Formula  Space group  Case  Functional  Remark  Result
c-In$_{2}$O$_{3}$  -  selenium-for-oxygen substitution, total magnetic moment 1 μB for q = +3 and 0 μB for q = +2, metastable configuration at q = +3  DD-r2SCAN  it has rearranged away from the named sites; one charge is never the lowest (negative U); the host also self-traps holes; such values missed their lab check  vertical photoionisation energy for hole release from charge state +3 1.39 eV
alpha-quartz SiO$_{2}$  P3$_{2}$21  oxygen divacancy, total magnetic moment 0 μB for q = 0 and 1 μB for q = -1, metastable configuration at q = 0  HSE06  such energies were too low in their lab check  vertical absorption energy for exciting an electron from the defect at charge -1 to the conduction band 2.30 eV; vertical emission energy for radiative hole capture at charge state -1 5.52 eV
ordered Hf$_{0.5}$Zr$_{0.5}$O$_{2}$  Pc  hydrogen interstitial defect next to a magnesium-for-hafnium substitution, total magnetic moment 1 μB for q = 0 and 0 μB for q = -1, metastable configuration at q = -1  HSE06  one charge is never the lowest (negative U); the host also self-traps holes; such energies were too low in their lab check  vertical photoionisation energy for hole release from charge state 0 2.41 eV
diamond cubic Si  Fd-3m  Bi on Si's site next to Pt on Si's site, net spin 0 μB at charge +1 and 1 μB at charge 0  r2SCAN  the spin is unsure; such energies were too low in their lab check  vertical absorption energy for exciting an electron from the defect at charge 0 to the conduction band 0.59 eV; vertical emission energy for radiative hole capture at charge state 0 0.19 eV
hexagonal La$_{2}$O$_{3}$  -  cobalt-for-lanthanum substitution, total magnetic moment 5 μB for q = +1 and 4 μB for q = 0  HISS  the host also self-traps holes; such values missed their lab check  vertical photoionisation energy for hole release from charge state +1 2.24 eV
monoclinic HfO$_{2}$  -  lutetium-for-hafnium substitution next to an indium-for-hafnium substitution, total magnetic moment 0 μB for q = 0 and 1 μB for q = -1  DD-r2SCAN  one charge is never the lowest (negative U); the host also self-traps holes; such values missed their lab check  vertical photoionisation energy for hole release from charge state 0 6.24 eV
zinc-blende GaP  F-43m  vacancy of P, net spin 1 μB at charge -2 and 0 μB at charge -3  r2SCAN  one charge is never the lowest (negative U); the same atoms are lower as another defect; such energies were too low in their lab check  vertical absorption energy for exciting an electron from the defect at charge -3 to the conduction band 0.51 eV; vertical emission energy for radiative hole capture at charge state -3 1.34 eV
α-Al2O3  R-3c  As on Al's site, net spin 1 μB at charge -3 and 0 μB at charge -4, in a metastable form at charge -3  HSE06  one charge is never the lowest (negative U); an unsure charge correction; such energies were too low in their lab check  vertical absorption energy for exciting an electron from the defect at charge -4 to the conduction band 3.05 eV; vertical emission energy for radiative hole capture at charge state -4 5.06 eV
cubic Y$_{2}$O$_{3}$  -  zinc-for-yttrium substitution, on Y bonded to 6 O at 2.28 Å on average, magnetization 3 μB per cell at charge +2 and 2 μB per cell at charge +1, not the lowest-energy form at charge +2  HISS  the same atoms are lower as another defect; the host also self-traps holes; such values missed their lab check  vertical photoionisation energy for hole release from charge state +2 1.96 eV
rutile (TiO$_{2}$)  -  iron-for-titanium substitution, total magnetic moment 4 μB for q = 0 and 5 μB for q = -1  HISS  a lower electronic state was found; depends on the cell's size; the host also self-traps holes; such values missed their lab check  vertical photoionisation energy for hole release from charge state 0 2.15 eV
β-Ga$_{2}$O$_{3}$  -  potassium-for-gallium substitution, on Ga bonded to 4 O at 1.84 Å on average, magnetization 4 μB per cell at charge +2 and 3 μB per cell at charge +1, not the lowest-energy form at charge +1  r2SCAN  the same atoms are lower as another defect; the spin is unsure; one charge would lose its carrier to a band; the host also self-traps holes; such energies were too low in their lab check  vertical photoionisation energy for hole release from charge state +2 0.48 eV
beta-Si$_{3}$N$_{4}$  -  nitrogen vacancy next to an oxygen-for-nitrogen substitution, N sites: CN = 3 to Si, d$_{avg}$ = 1.73 Å, and CN = 3 to Si, d$_{avg}$ = 1.74 Å, M = 0 μB (q = -2), 1 μB (q = -3)  r2SCAN  such energies were too low in their lab check  vertical absorption energy for exciting an electron from the defect at charge -3 to the conduction band 1.58 eV; vertical emission energy for radiative hole capture at charge state -3 3.41 eV
monoclinic ZrO$_{2}$  -  iridium-for-zirconium substitution, total magnetic moment 0 μB for q = -1 and 1 μB for q = -2  HSE06  a lower electronic state was found; one charge is never the lowest (negative U); such energies were too low in their lab check  vertical absorption energy for exciting an electron from the defect at charge -2 to the conduction band 3.83 eV
zinc-blende ZnSe  F-43m  Cr on Zn's site, net spin 4 μB at charge 0 and 5 μB at charge -1  r2SCAN  such energies were too low in their lab check  vertical absorption energy for exciting an electron from the defect at charge -1 to the conduction band 0.37 eV; vertical emission energy for radiative hole capture at charge state -1 1.50 eV
MgO  Fm$\bar{3}$m  mercury-for-magnesium substitution, total magnetic moment 1 μB for q = -1 and 0 μB for q = -2  HISS  such values missed their lab check  vertical absorption energy for exciting an electron from the defect at charge -2 to the conduction band 2.41 eV; vertical emission energy for radiative hole capture at charge state -2 5.40 eV
3C-SiC  F-43m  Cu on Si's site, net spin 2 μB at charge -1 and 1 μB at charge -2  HSE06  the spin is unsure; such energies were too low in their lab check  vertical absorption energy for exciting an electron from the defect at charge -2 to the conduction band 0.56 eV; vertical emission energy for radiative hole capture at charge state -2 1.67 eV; vertical photoionisation energy for hole release from charge state -1 2.21 eV
wurtzite GaN  -  manganese-for-gallium substitution next to a calcium-for-gallium substitution, total magnetic moment 4 μB for q = -1 and 5 μB for q = -2  r2SCAN  the pair isn't bound at some charges; such energies were too low in their lab check  vertical absorption energy for exciting an electron from the defect at charge -2 to the conduction band 0.78 eV; vertical emission energy for radiative hole capture at charge state -2 1.59 eV
CuAu-I ordered InGaAs2  P-4m2  Ru on Ga's site, net spin 0 μB at charge +1 and 1 μB at charge 0  DD-r2SCAN  such values missed their lab check  vertical absorption energy for exciting an electron from the defect at charge 0 to the conduction band 0.34 eV; vertical emission energy for radiative hole capture at charge state 0 0.31 eV
sinoite (Si$_{2}$N$_{2}$O)  -  phosphorus-for-silicon substitution, total magnetic moment 0 μB for q = +1 and 1 μB for q = 0  r2SCAN  one charge is never the lowest (negative U); such energies were too low in their lab check  vertical absorption energy for exciting an electron from the defect at charge 0 to the conduction band 3.76 eV; vertical emission energy for radiative hole capture at charge state 0 1.87 eV
InGaZnO$_{4}$  P2/m  nitrogen-for-oxygen substitution next to a lithium-for-zinc substitution, ordered cation arrangement, at the O site with 2 Ga and 2 Zn nearest neighbours, mean distance 1.99 Å, net magnetization 1 μB in charge state +3 and 2 μB in charge state +2, metastable structure in charge state +2  HISS  one charge is never the lowest (negative U); such values missed their lab check  vertical absorption energy for exciting an electron from the defect at charge +2 to the conduction band 2.55 eV; vertical emission energy for radiative hole capture at charge state +2 1.50 eV
wurtzite AlN  P63mc  Cr on Al's site, net spin 4 μB at charge -1 and 5 μB at charge -2  r2SCAN  such energies were too low in their lab check  vertical absorption energy for exciting an electron from the defect at charge -2 to the conduction band 1.18 eV; vertical emission energy for radiative hole capture at charge state -2 3.72 eV
zinc-blende SiGe  F-43m  Cu on Si's site, an ordered alloy, net spin 1 μB at charge -2 and 0 μB at charge -3  DD-r2SCAN  such values missed their lab check  vertical absorption energy for exciting an electron from the defect at charge -3 to the conduction band 0.17 eV; vertical emission energy for radiative hole capture at charge state -3 0.93 eV